Simulation summary

* amorphous phase of InGaZnO4 (3 K/ps quench), In atom (bonded to 6 O at 2.05 to 2.25 Å), undefected host, quenched structure no. 4: r²SCAN (remark: such values missed their lab check, which had only other elements; a learned potential made the glass) QCC C_Q for In-115 168 MHz, electric field gradient asymmetry parameter 0.57